DFT results

MACE-MPA-0 (machine-learned potential) gives a Pb_In center in B1 indium arsenide (1 in 16) a substitutional energy of 0.23 eV.

r2SCAN meta-GGA gives Mn substituting for Fe in FeIr5 (P4/mmm) (1 in 8) a substitutional energy of -0.65 eV.

r2SCAN+rVV10 gives a Mo_Cr center in hexagonal CrRu3 (P-6m2) (1 in 9) a substitutional energy of -0.35 eV.

r2SCAN+D4 predicts that a Se_Cl center (site 1 of 2) in triclinic CuGaCl2I2 (P1) (1 in 12) (remark: doubtful: it includes the strain energy of another functional's geometry) has a substitutional energy of 1.75 eV.

HSE06 hybrid DFT predicts that Bi substituting for Ge (site 3 of 6) in Sn2SiGe3 (P1) (1 in 12) (remark: doubtful) has a substitutional energy of 1.08 eV.

HSE06 hybrid DFT predicts that Zn substituting for Ag (site 1 of 2) in BeAg2SiSe4 (I-4) (1 in 10) (remark: doubtful: it includes the strain energy of another functional's geometry) has a substitutional energy of 1.19 eV.

GGA-PBEsol predicts that a C_O center (6-fold site) in T′-lanthanum cuprate (1 in 20) has a substitutional energy of 6.55 eV.

r2SCAN+rVV10 gives a Sb_Bi center in monoclinic SrAgBiSe3 (P2_1/m) (1 in 4) a substitutional energy of 0.53 eV.

vdW-DF2 gives Ga substituting for Cd (site 3 of 4) in Cd4Zn4Se7Te (P3m1) (1 in 12) (remark: doubtful: it includes the strain energy of another functional's geometry) a substitutional energy of 0.43 eV.

DFT-LDA predicts that W substituting for Zr (next to 4 Hf, 4 Zn and 4 Zr) in HfZr4Zn3 (P4/mmm) (1 in 16) (remark: doubtful: it includes the strain energy of another functional's geometry) has a substitutional energy of 1.03 eV.

GGA-PBEsol gives an As_Zn center in monoclinic zinc tungstate (1 in 4) a substitutional energy of 2.65 eV.

r2SCAN meta-GGA predicts that a Li_Cd center in monoclinic Cu2CdGeSe4 (copper cadmium germanium selenide) (Pc) (1 in 4) has a substitutional energy of -0.88 eV.

r2SCAN meta-GGA gives F substituting for O (site 5 of 7) in BaV2P4O14 (P-1) (1 in 28) a substitutional energy of 0.90 eV.

r2SCAN meta-GGA gives Sc substituting for Ta in TaPd (P4/nmm) (1 in 16) a substitutional energy of -0.86 eV.

GGA-PBEsol predicts that Pb substituting for Cu in KCuS (Pnma) (1 in 8) (remark: doubtful) has a substitutional energy of 1.08 eV.

HSE06 hybrid DFT gives a S_P center in monoclinic ordered InP0.25As0.75 (Pm) (1 in 4) (remark: doubtful: it includes the strain energy of another functional's geometry) a substitutional energy of 0.38 eV.

r2SCAN+D3(BJ) predicts that a Ga_Zn center in cubic AgZn4In (F-43m) (1 in 16) (remark: doubtful) has a substitutional energy of 0.37 eV.

r2SCAN meta-GGA gives Ti substituting for Ge in GeSe2 (I-42d) (1 in 16) a substitutional energy of -2.03 eV.

GGA-PBEsol gives Ti substituting for Sc in Sc4Ir7Ge6 (Im-3m) (1 in 8) a substitutional energy of 1.09 eV.

r2SCAN+rVV10 gives Ni substituting for Cu in ScTiCu4GaAl (P4/mmm) (1 in 16) a substitutional energy of -0.52 eV.

GGA-PBEsol predicts that an In_Ag center in B11 TiAg (P4/nmm) (1 in 16) has a substitutional energy of -0.21 eV.

rev-vdW-DF2 predicts that an Au_Ni center in monoclinic Ti3Ni4Ge2Si2 (C2/m) (1 in 12) (remark: doubtful: it includes the strain energy of another functional's geometry) has a substitutional energy of 1.59 eV.

DFT-LDA gives a Sn_Ti center in LN-type zinc metatitanate (1 in 8) (remark: doubtful: it includes the strain energy of another functional's geometry) a substitutional energy of 4.84 eV.

GGA-PBEsol predicts that a Cd_Ga center (site 2 of 3) in monoclinic ordered In0.5Ga0.5N (Pm) (1 in 6) has a substitutional energy of 3.28 eV.

r2SCAN meta-GGA predicts that an Al_W center in alpha-tungsten diphosphide (1 in 12) has a substitutional energy of 1.53 eV.

SOGGA predicts that a P_Se center in hexagonal Zr5Sb3Se (P6_3/mcm) (1 in 4) has a substitutional energy of -0.53 eV.

r2SCAN meta-GGA gives a Se_Te center in trigonal WMo2S5Te (P3m1) (1 in 7) (remark: doubtful: it includes the strain energy of another functional's geometry) a substitutional energy of -1.14 eV.

PET-MAD-S 1.6 (machine-learned potential) gives a Ti_Zr center in tetragonal ZrNbSi2As2 (P4mm) (1 in 4) a substitutional energy of 0.52 eV.

r2SCAN meta-GGA predicts that vanadium substituting for tantalum in hexagonal Ta2Ni3Zn (P6_3/mmc) (1 in 12) has a substitutional energy of -0.26 eV.

MS1 predicts that a Pb_Al center in monoclinic In3Ga2AlAs6 (Pm) (1 in 4) (remark: doubtful: it includes the strain energy of another functional's geometry) has a substitutional energy of 1.78 eV.

MACE-MPA-0 (machine-learned potential) gives vanadium substituting for molybdenum in rhombohedral Ta3W3Mo (R3m) (1 in 4) a substitutional energy of 0.28 eV.

GGA-PBEsol gives a Cl_Te center in tetragonal Ga2Se2Te (I4_1md) (1 in 8) a substitutional energy of 0.01 eV.